DFT results

r2SCAN+rVV10 gives cubic Rh4NaAs12 (Im-3) a modulus of rigidity of 77 GPa and a tensile modulus of 193 GPa.
r2SCAN+rVV10 gives monoclinic ZnHg2Se3 (Cc) a modulus of rigidity of 17 GPa and a tensile modulus of 47 GPa.
DFT (r2SCAN) predicts that trigonal V2C (divanadium carbide) (P-3m1) has a modulus of rigidity of 102 GPa and a tensile modulus of 267 GPa.
DFT-PBEsol predicts that hexagonal Ga17Nb36C18As (P-6m2) has a modulus of rigidity of 112 GPa and a tensile modulus of 281 GPa.
r2SCAN+rVV10 predicts that HgCd2 (I4/mmm) has a modulus of rigidity of 13 GPa and a tensile modulus of 37 GPa.
DFT (r2SCAN) gives Sc3Se4 (I4/mmm) a modulus of rigidity of 50 GPa and a tensile modulus of 122 GPa.
DFT (r2SCAN) gives tetragonal Au3RhZr2 (P4mm) a modulus of rigidity of 38 GPa and a tensile modulus of 106 GPa.
DFT (r2SCAN) gives Hf2MnSi2 (C2/m) a modulus of rigidity of 96 GPa and a tensile modulus of 234 GPa.
r2SCAN+rVV10 gives orthorhombic CdTbCsTe3 (Cmcm) a modulus of rigidity of 15 GPa and a tensile modulus of 36 GPa.
DFT-PBEsol gives hexagonal Sn4Ti5 (P63/mcm) a modulus of rigidity of 71 GPa and a tensile modulus of 178 GPa.
DFT (r2SCAN) gives tetragonal GaNi7As2 (I4/mmm) a modulus of rigidity of 69 GPa and a tensile modulus of 183 GPa.
r2SCAN+U gives monoclinic Fe4Mn2BaO11 (Cc) a modulus of rigidity of 84 GPa and a tensile modulus of 215 GPa.
DFT (r2SCAN) gives Heusler GaNbRu2 (Fm-3m) a modulus of rigidity of 124 GPa and a tensile modulus of 320 GPa.
DFT (r2SCAN) predicts that trigonal Hf6CO2 (P-31m) has a modulus of rigidity of 83 GPa and a tensile modulus of 216 GPa.
DFT (r2SCAN) gives orthorhombic V7In8FeO32 (Fmm2) a modulus of rigidity of 44 GPa and a tensile modulus of 112 GPa.
r2SCAN+rVV10 gives monoclinic W4Sr7O19 (C2/m) a modulus of rigidity of 60 GPa and a tensile modulus of 153 GPa.
DFT-PBEsol predicts that rhombohedral Al4Hf2C5 (R-3m) has a modulus of rigidity of 133 GPa and a tensile modulus of 326 GPa.
r2SCAN+rVV10 gives galena (lead(II) sulfide) a modulus of rigidity of 33 GPa and a tensile modulus of 84 GPa. In the lab, it shows a shear modulus of 31.9 GPa (galena, 298 K, Voigt-Reuss-Hill average) and a Young's modulus of 70.2 GPa (300 K, ultrasonic pulse-echo).
DFT (r2SCAN) predicts that triclinic Zr7CrO16 (P1) has a modulus of rigidity of 87 GPa and a tensile modulus of 229 GPa.
r2SCAN+rVV10 gives monoclinic ordered In2Se2.5S0.5 (C2/m) a modulus of rigidity of 26 GPa and a tensile modulus of 65 GPa.
DFT-PBEsol predicts that orthorhombic RhAs (rhodium monoarsenide) (Pnma) has a modulus of rigidity of 69 GPa and a tensile modulus of 184 GPa.
DFT (r2SCAN) predicts that MAX-phase GaZr2C has a modulus of rigidity of 95 GPa and a tensile modulus of 231 GPa.
DFT (r2SCAN) predicts that tetragonal BeZn3O4 (I-42m) has a modulus of rigidity of 61 GPa and a tensile modulus of 162 GPa.
DFT (r2SCAN) predicts that triclinic MoHf15O32 (P1) has a modulus of rigidity of 104 GPa and a tensile modulus of 267 GPa.
DFT-PBEsol predicts that hexagonal Ta5Si3N (P63/mcm) has a modulus of rigidity of 133 GPa and a tensile modulus of 337 GPa.
DFT (r2SCAN) predicts that orthorhombic Ni3Er4Si (Pmm2) has a modulus of rigidity of 28 GPa and a tensile modulus of 75 GPa.
r2SCAN+rVV10 predicts that Lu3Co2Ga3 (Cmcm) has a modulus of rigidity of 49 GPa and a tensile modulus of 124 GPa.
DFT (r2SCAN) predicts that monoclinic PtTi16Si31 (C2) has a modulus of rigidity of 109 GPa and a tensile modulus of 263 GPa.
r2SCAN+rVV10 predicts that orthorhombic FeMn3Ge2 (Amm2) has a modulus of rigidity of 54 GPa and a tensile modulus of 138 GPa.
DFT (r2SCAN) predicts that monoclinic Ta4BS5 (C2/m) has a modulus of rigidity of 66 GPa and a tensile modulus of 159 GPa.
r2SCAN+rVV10 gives rhombohedral Ir3AsSe7 (R3) a modulus of rigidity of 76 GPa and a tensile modulus of 186 GPa.
DFT (r2SCAN) predicts that rhombohedral Pd7Sr3B2 (R-3m) has a modulus of rigidity of 43 GPa and a tensile modulus of 112 GPa.